Calculated properties

With PBEsol, we obtain for hcp Mg (+0.5% equibiaxial strain in (0001)) (remark: doubtful) a Fermi-surface average of v_F of 9.205 10⁵ m/s. Calculations on hexagonal TiGe (P6_3/mmc) with WC (remark: doubtful) yield a Fermi-surface average of v_F of 3.077 10⁵ m/s. With r2SCAN, we obtain for L12 LaPd3 (Pm-3m) (remark: doubtful) a Fermi-surface average of v_F of 7.962 10⁵ m/s. With PBE, we obtain for tetragonal TaCo2Ag (P4/mmm) a Fermi-surface average of v_F of 4.217 10⁵ m/s. With WC, we obtain for hcp La (P6_3/mmc) (-1.5% equibiaxial strain in (10-10)) (remark: doubtful) a Fermi-surface average of v_F of 3.007 10⁵ m/s. With r2SCAN, we obtain for tetragonal TiTaSi2 (P4/mmm) (using the TiTaAl2 cell parameters) (remark: doubtful) a Fermi-surface average of v_F of 4.535 10⁵ m/s. With LDA, we obtain for bcc Ag a Fermi-surface average of v_F of 13.73 10⁵ m/s. Calculations on CsCl-type MgPd (Pm-3m) (+2% equibiaxial strain in (001)) with r2SCAN (remark: doubtful) yield a Fermi-surface average of v_F of 7.778 10⁵ m/s and a strain-induced change in total energy of -4.380 meV/atom. With PBEsol, we obtain for L12 Pd3Ti (Pm-3m) a Fermi-surface average of v_F of 2.515 10⁵ m/s, a G_Hill of 102.3 GPa, a Young's modulus E in the Hill approximation of 263.9 GPa, an elastic stiffness coefficient c11 of 307.3 GPa, an elastic stiffness coefficient c12 of 159.2 GPa and an elastic stiffness coefficient c44 of 127.1 GPa. With PBEsol, we obtain for TaAl (Pm-3m) (remark: doubtful) a Fermi-surface average of v_F of 4.168 10⁵ m/s. With r2SCAN, we obtain for hcp Cd (P63/mmc) (remark: doubtful) a Fermi-surface average of v_F of 14.46 10⁵ m/s. Calculations on hexagonal Pd2CuIn (P-6m2) (using the Ag2CuIn cell parameters) with revPBE yield a Fermi-surface average of v_F of 5.930 10⁵ m/s.